{"formula": "Th3Zr2Sb2S", "sg": "P4/mmm", "xc": "r2SCAN meta-GGA", "net moment [μB per atom]": 0.0}
{"formula": "CoInIrS4", "sg": "No. 11", "xc": "r2SCAN+rVV10", "energy of formation [eV per atom]": -0.6}
{"formula": "TiNb4S8", "sg": "No. 194", "xc": "r2SCAN meta-GGA", "density [g/cm³]": 4.71, "energy above competing phases [meV/atom]": -20, "cohesive energy [eV/atom]": 5.58, "states at Fermi level [per eV per atom]": 0.22}
{"formula": "CsCuTe3", "sg": "No. 15", "case": "(010) surface plane", "xc": "r2SCAN+rVV10", "ionization potential [eV]": 3.7}
{"formula": "CaY4Co4RuC5", "sg": "No. 84", "case": "double counting: fixed, bands: r2scan, kelvin: 600", "xc": "r2SCAN+DMFT at 600 K with a fixed double counting", "magnetic ions' share of the states at the poorer edge of the gap by DMFT, taken as 0 if there is no gap or a wide band sets it [%]": 0.00}
{"formula": "CaC2-III", "sg": "C2/m", "xc": "r2SCAN meta-GGA", "density [g/cm³]": 2.20, "energy above competing phases [meV/atom]": 90, "cohesive energy [eV/atom]": 5.91, "measured": "density = 2.17 g/cm³ (III, X-ray density)"}
{"formula": "MnB4O7", "sg": "No. 63", "xc": "r2SCAN+U", "calculated least direct gap [eV]": 5.37}
{"formula": "Li2SiO3", "sg": "C2/m", "xc": "r2SCAN meta-GGA", "shear modulus [GPa]": 118, "Young's modulus [GPa]": 280}
{"formula": "V5Si3", "sg": "No. 140", "case": "(211) surface plane", "xc": "r2SCAN meta-GGA", "work function [eV]": 4.5}
{"formula": "Sr6LaCuAl4Os4O24", "sg": "P1", "xc": "r2SCAN+U", "gain of the lowest order found, collinear or not, over the try's own [meV per magnetic atom]": 0.0, "gain of a non-collinear order with the crystal held [meV per magnetic atom]": 0.0, "gain of a non-collinear order over the lowest collinear one [meV per magnetic atom]": 0.0, "gain of a non-coplanar order over the lowest flat or collinear one [meV per magnetic atom]": 0.0, "lead of the lowest order, collinear or not, over parallel spins [meV per magnetic atom]": 80, "magnetisation with spins free to turn [T]": 0.00}
{"formula": "Ni9Ge", "sg": "No. 83", "case": "(121) surface plane", "xc": "r2SCAN meta-GGA", "surface energy [J/m²]": 1.9}
{"formula": "Ca5Bi6NiO12Cl6", "sg": "No. 6", "xc": "HSE06 hybrid DFT", "calculated least direct gap [eV]": 3.74}
{"formula": "ZnInAsTe", "sg": "No. 160", "xc": "r2SCAN+rVV10", "bulk modulus [GPa]": 56}
{"formula": "Sn3Ge", "sg": "No. 51", "xc": "r2SCAN meta-GGA", "energy of formation [eV per atom]": 0.0}
{"formula": "PbAu2O5", "sg": "No. 1", "xc": "r2SCAN+rVV10", "energy of formation [eV per atom]": -0.5}
{"formula": "FePd2Se2", "sg": "No. 72", "case": "double counting: fixed, bands: pbesol, kelvin: 600", "xc": "PBEsol+DMFT at 600 K with a fixed double counting, paramagnetic", "paramagnet's gap by DMFT [eV]": 0.0, "mass enhancement by DMFT": 1.68, "electronic heat capacity coefficient γ by DMFT, per formula unit [mJ/(mol K²)]": 9.3, "paramagnet's largest lasting local moment along one axis by DMFT [μB]": 0.62, "largest instantaneous local moment along one axis by DMFT [μB]": 1.90}
{"formula": "La2Si2O7", "sg": "No. 15", "xc": "HSE06 hybrid DFT", "calculated least direct gap [eV]": 6.16, "density [g/cm³]": 5.23, "energy above competing phases [meV/atom]": 49, "measured": "La2Si2O7 (monoclinic, P21/c): density = 4.85 g/cm³"}
{"formula": "WMo2N", "sg": "No. 20", "xc": "r2SCAN meta-GGA", "volume [Å³ per atom]": 13}
{"formula": "ScBeCF", "sg": "P63mc", "xc": "diffusion Monte Carlo on cohesion (with LDA's fixed nodes)", "cohesive energy by diffusion Monte Carlo [eV per atom]": 5.52}
{"formula": "YCrRu", "sg": "No. 74", "case": "(011) surface plane", "xc": "r2SCAN meta-GGA", "surface energy [J/m²]": 1.5}
{"formula": "rock-salt MgS", "xc": "r2SCAN+rVV10", "calculated least direct gap [eV]": 4.67}
{"formula": "CdGeN2", "sg": "Pna21", "case": "light: 520, lifetime: 1, gap: HSE06, bands: semilocal", "xc": "a photovoltaic cell's simulation (drift-diffusion, with HSE06's gap and AMSET on r2SCAN's bands)", "cell efficiency under the laser at 520 nm [%]": 53.7, "open-circuit voltage under the laser at 520 nm [V]": 1.74, "short-circuit current per watt under the laser at 520 nm [mA/W]": 376, "fill factor under the laser at 520 nm [%]": 82}
{"formula": "KLaFe12O20", "sg": "No. 196", "xc": "r2SCAN+U", "calculated band gap [eV]": 2.9}
{"formula": "Sc3Se3S", "sg": "Amm2", "xc": "r2SCAN+rVV10", "volume [Å³ per atom]": 22}